{"compound": "wurtzite gallium nitride", "space_group": "P6₃mc", "system": "Cr_Ga, charge 0, spin 3/2, about C1 symmetry, nucleus: Ga with 4 N at 1.95 to 1.96 Å, 3.2 Å from the atom with the most spin, mean of 2 alike", "method": "PBEsol on HSE06 geometries", "remark": "the isotropic part lacks core polarization", "isotropic hf interaction constant a of ⁶⁹Ga [MHz]": 31.9, "dipolar hyperfine coupling T(⁶⁹Ga) (A∥ = A_iso + 2T) [MHz]": 1.36}